First-principles data

Within HSE06, orthorhombic Mg3N4Tc (space group Pmn2_1) is found to have a calculated direct band gap of 1.22 eV.